crystal & space group & method & volume [Å³/atom] \\
\hline
orthorhombic Sn₂SiGeO₈ & Pmmm & WC & 10.8 \\